Computed values

According to r2SCAN with half a core hole, an O atom (neighbours Ga at 1.88 Å (which has 4 O), Ga at 1.98 Å (6 O), Ga at 2.00 Å (5 O), Ga at 2.30 Å (5 O)) in a-In-Ga-O (cation ratio In:Ga = 1:5) (pristine, quenched model 1, 1 eV broadening, energies calibrated against the measured ZnO peak) (remark: such values missed their lab check; a learned potential made the glass) has an O K-edge XANES onset energy at σ = 0.25 Mb of 533.15 eV, a center of gravity of the O K-edge absorption from 528 to 548 eV of 538.99 eV, an O K-edge XAS peak position (1st of 2 peaks) of 535.6 eV and a hν at the 2nd of 2 O K-edge absorption maxima of 537.7 eV.
At the rev-vdW-DF2 level, the step AlI* → Al* + I* on the Al/Rh-terminated RhAl(110) surface with an O precoverage of 8.9 nm⁻² (supercell area of 1.01 nm²) (remark: this method puts whole depositions too far uphill; the surface itself rearranges; may include a further rebuilding of the surface) shows a reaction energy with each species adsorbed separately of -0.01 eV.
At the ωB97M-V/SMD//B3LYP-D4 level, the Si–O bond cleavage of SiH(CH3)2–OSiH3 by H3PO4 in aqueous solution (cluster model of a silylated oxide or low-k dielectric film) (reactants plus 3 explicit H2O, etchant conc. 1 M, direct non-adduct route) (remark: this method missed its lab check) shows a free energy of activation ΔG_act (25 °C, max. rise from reactants or any prior minimum) of 88.7 kJ mol⁻¹, a log10 of the Eyring rate constant per bond (s⁻¹) at 25 °C and 1 M etchant of -2.7 and a log_10 of the per-bond second-order Eyring rate constant (M⁻¹ s⁻¹) at 25 °C in the dilute limit of -2.7.
At the r2SCAN level, Ca-substituted InSb (F-43m, 3.12% Ca occupancy on the In site, 4.5×10²⁰ cm⁻³) (regular array of uncharged dopant atoms, r2SCAN+rVV10-optimized cell of the undoped host, spin-orbit effects omitted) (remark: the same calculation in HSE06 missed its lab check) shows a computed hole-induced band gap change in the pristine host (jellium model, equal carrier density) of 0.004 eV, an upward shift of the absorption onset energy (pristine host, same hole density, uniform neutralising background) of 0.407 eV, an optical effective mass for the same hole doping modelled by a uniform neutralising background instead of dopants of 0.377 mₑ and an unscreened free-carrier plasma energy of the dopant-free host under p-type jellium doping to the same carrier concentration of 1.28 eV.
According to HSE06 (partly with r2SCAN force constants) + T-matrix and Boltzmann transport, Nb on In's site in zinc-blende InAs (F-43m) (charge +1, 1 unpaired electron, no free-carrier scattering, 1e20 defects/cm³) (remark: the same calculation in r2SCAN missed its lab check on dopants that give free carriers; leaves out scattering by the defect's spin or reorientation; from a small supercell, whose images affect the defect strongly) has a phonon thermal conductivity at 300 K with the defect's mass mismatch but unchanged force constants of 26.5 W/m·K.
According to PBEsol on HSE06 geometries, an O monovacancy next to a Ta atom occupying a Hf lattice site in hafnium zirconium oxide HfZrO4 (Pc) (polar orthorhombic phase, Hf and Zr in alternate (001) planes, charge -2, spin 1/2, on the O site with 1 Hf and 2 Zr at a mean 2.11 Å, about C1 symmetry, nucleus: Ta with 5 O at 2.04 to 2.38 Å and 1 Zr at 2.83 Å, part of the defect and with the most spin) has a net unpaired spin inside the atomic Voronoi polyhedron of 0.507 electrons.
According to HSE06 ΔSCF, an added Si atom (bonded to 2 O at 1.60 to 1.77 Å and 2 C at 1.71 to 1.89 Å; 0.3 Å into the 4H-SiC from the interface) at Si on C's site (charge +2; 0.3 Å into the 4H-SiC from the interface) in a stack of SiO2 film on (11-20)-oriented 4H-SiC (remark: atoms' shifts narrowly missed their lab check; one small model of the interface; includes a wider rearrangement of the stack; atoms move off their sites; the frozen core made Si's shifts 12% too large in test molecules) has an EB(Si 2p) − ⟨EB⟩(Si 2p inside defect-free 4H-SiC) of 1.62 eV.
At the HISS level, an O vacancy with added H near the interface of amorphous ZrO2 on amorphous Al2O3 (5.4 Å into the amorphous ZrO2 from interface 1) (remark: one site in one model; includes a wider rearrangement of the stack; its depth differs with its charge; not checked against measurements) shows an energy released on binding a free H atom, with the defect in charge state 0 both before and after of 2.93 eV and a H binding energy with EF at the conduction band edge of a-ZrO2 (free-atom reference, positive = bound) of 3.85 eV.
At the harmonic transition-state theory on rev-vdW-DF2 level, the decomposition of adsorbed Ru(acac)3 to adsorbed Ru(acac)2 and adsorbed acetylacetonate on the ruthenium (10-15) surface precovered with 10.6 boron atoms per square nanometer (1.69 nm² cell, acac: acetylacetonate) (remark: this method missed its lab check on clean surfaces' barriers; the surface itself rearranges; the program warned about an electronic state; the search may have missed a lower arrangement of the layer; DFT didn't follow the whole path; may be too fast, as any rise to the separated fragments isn't counted) shows a lg(k_fwd/s⁻¹) at 200 °C of 6.5, a lg(k_fwd/s⁻¹) at 300 °C of 7.8 and a lg(k_fwd/s⁻¹) at 400 °C of 8.7.
At the RPBE-D3//r2SCAN+rVV10 level, Si(OEt)4 adsorbed on a free monolayer of WS2 (not dissociated, surface concentration 0.72E14 cm-2) (remark: not checked against measurements) shows a ΔE_ads (negative means binding) of -0.83 eV.
At the r2SCAN+rVV10 level, the reaction N-Ti(NMe2)3* + NH3 + NH3 → N-Ti(NH2)(NMe2)2* + HNMe2 + NH3 (co-reactant's ligand exchange; following N-H* + Ti(NMe2)4 → N-Ti(NMe2)3* + HNMe2; the grafted Ti is bonded to one NH of the surface) on β-Si3N4(0001) with 6.0 NH2 and 6.0 NH per nm² (1.50 nm² cell) shows a newly formed Ti–N bond distance in the final state of 1.92 angstrom.
According to r2SCAN+rVV10, an isolated slab with 6 metal-atom layers built from bulk P42/nmc HfO2 in the (101) orientation (indexed on a 3.6 × 3.6 × 5.2 Å cell, with 2 H2O taken up on each face, doped with 2 Gd for Hf and 1 O vacancy per 45 Å² cell, dopants in the second cation layer at the face with the lower vacuum level before doping) (remark: not checked against measurements) has an average ECN of Gd of 7.6, a mean Gd bond distance of 2.349 angstrom, an average net Bader charge per Gd atom of 2.13 e, a minimum distance between gadolinium atoms of 3.54 angstrom, a separation of the closest Gd–V_O pair of 3.61 angstrom and an avg. bond-vector change (far from dopants) of 0.04 angstrom.
At the r2SCAN level, an O atom (of a hydroxyl; neighbours Zn at 2.03 Å (which has 4 O), Zn at 2.04 Å (4 O), In at 2.42 Å (6 O); H at 1.001 Å; 1.0 Å from the defect) at interstitial H (charge -1; as a hydroxyl; nearest metals Zn at 2.4 Å, Zn at 2.4 Å, In at 2.6 Å, Zn at 2.7 Å and In at 2.9 Å) in a-In-Zn-O (cation ratio In:Zn = 1:5) (remark: such values missed their lab check; a learned potential made the glass; it may ionize in a larger cell; metals trap two of the electrons, and in HSE06 such forms are almost never as stable as charge +1) shows a NQCC C_Q for ¹⁷O of -3.54 MHz and an EFG tensor asymmetry of 0.42.
At the transition-state theory on RPBE with PBEsol's prefactor level, one adsorbed H atom on an Pd(111) substrate (remark: the same calculation in r2SCAN+rVV10 missed its lab check on barriers; the slab's magnetism may be an artefact) shows a site-to-site jump frequency per path along the easiest direction at 25 °C of 4e+10 s⁻¹, a site-to-site jump frequency per path along the easiest direction at 100 °C of 1.3e+11 s⁻¹ and a site-to-site jump frequency per path along the easiest direction at 250 °C of 5.2e+11 s⁻¹.
According to optB88-vdW//rev-vdW-DF2, the dissociation of adsorbed SiHN(CH3)2 to adsorbed SiN(CH3)2 and H on Sc/Si-terminated ScSi(010) (unit cell with c < a < b) (remark: the same calculation in rev-vdW-DF2 missed its lab check) has an ETS − EIS, with the adsorbed reactant as initial state of 0.41 eV.
At the ωB97X-D3(BJ) level, the gas-phase ligand exchange Cu(acac)2 + SiH(CH3)3 → CuH(acac) + Si(CH3)3(OC(CH3)(CHC(CH3)(O))) (acac: acetylacetonate) shows a Cu-H distance (new bond, first product) of 1.50 angstrom, a Mayer bond order (MBO) of the newly formed Cu–H bond in the first product of 0.94, a Hirshfeld atomic charge of copper in product 1 of 0.52 e, a length of the newly formed Si–O bond in the second product of 1.68 angstrom, a MBO(Si–O) for the new bond in the second product of 1.01 and a partial atomic charge of silicon in the second product (Hirshfeld method) of 0.45 e.
At the r2SCAN level, a Zn atom (bonded to 4 O; to 5 O without the defect; 2.35 Å from the defect) at an O vacancy (charge 0; the missing O was bonded to 2 In and 2 Zn; nearest metals In at 1.6 Å, In at 1.9 Å, Zn at 2.3 Å, Zn at 2.7 Å and Zn at 2.9 Å) in amorphous mixed oxide of indium, gallium and zinc in the atomic proportions 5:1:6 (remark: such values missed their lab check; a learned potential made the glass) shows a ⁶⁷Zn quadrupole coupling constant (C_Q) of 21.4 MHz and an EFG tensor asymmetry of 0.73.
At the r2SCAN+rVV10 level, rock salt AlN with As on 4.17% of the anion sites (Al48N46As2 cell at its equilibrium lattice parameters) shows an average volume per cation of 17.25 Å^3.
According to RPBE on r2SCAN geometries, La migration by the vacancy mechanism in Ti2N (P42/mnm) (on Ti's site, paired with a vacancy of Ti) (remark: the same calculation in r2SCAN missed its lab check) has an activation energy for diffusion with a frozen-in vacancy concentration of 1.61 eV.
According to HSE06, a W atom occupying a Hf lattice site next to a Sr atom occupying a Hf lattice site in monoclinic HfO2 (P21/c) (charge -1, spin 1/2, about C1 symmetry, nucleus: W with 7 O at 1.88 to 2.23 Å, part of the defect and with the most spin) (remark: transition-metal guests' couplings missed their lab check; the orbital term is left out, and may be large; the isotropic part lacks core polarization; in a test radical the isotropic part was over 25% off the all-electron value) has an anisotropic ¹⁸³W hyperfine coupling constant b (A∥ = a + 2b) of -32.1 MHz.
At the LAK on r2SCAN geometries level, a Ga atom (bonded to 4 O at 1.82 to 1.89 Å) (the lower in coupling of 2 such) in amorphous mixed oxide of indium, gallium and zinc in the atomic proportions 3:2:1 (melt-quench model no. 7, without defects) (remark: such values missed their lab check; a learned potential made the glass) shows a ⁷¹Ga quadrupole coupling C_Q (eQV_zz/h) of 14.1 MHz.
At the ωB97M-V/C-PCM//B3LYP-D4 level, scission of the Sn-O bond of Sn(OH)3-OIn(OH)2(H2O) by HCl in aqueous medium, with Sn(OH)3-OIn(OH)2(H2O) a cluster model of an oxide of In, Ga, Zn or Sn such as IGZO or ITO (3 extra explicit H2O, [preassociated etchant] = 1 M, via initial coordination of the entering group to the metal) (remark: this method missed its lab check; the change with temperature is unreliable; the metal has fewer neighbors than in many solids, so may react far more easily than its film; the metal may hold too few waters; ωB97M-V's barriers on metals are below measured ones; forms with a further bridge, which can be much lower, were left out) shows a common logarithm of the transition-state theory (TST) rate per bond per second with 1 molar pre-associated etchant at 80 °C of 6.7.
According to HSE06 ΔSCF on r2SCAN geometries, a Ga atom (neighbours O at 1.88, 1.89 and 1.98 Å; H at 1.55 Å; nearest metal Ga at 3.02 Å; 1.55 Å from the defect) at interstitial H (charge -1; as H on metal; nearest metals Ga at 1.6 Å, Ga at 3.3 Å, Ga at 3.4 Å, Ga at 3.5 Å and Ga at 3.5 Å) in a-Ga-Zn-O (cation ratio Ga:Zn = 2:1) (remark: not checked against measurements; a learned potential made the glass; usually not the lowest form at this charge; without the cell's charged background, about 0.2 eV higher per unit of positive charge) has a ΔEB(Ga 2p) with respect to the pristine-film Ga average of 0.08 eV.
At the PBE0-D3(BJ) on a saddle from the learned potential OrbMol-v2 level, the vapor-phase conversion of MoI4 into MoHI5 via HI oxidative addition (remark: not checked against measurements; DFT didn't confirm this saddle) shows an electronic energy of the singlet transition state relative to the separated reactants of 81.4 kJ mol⁻¹.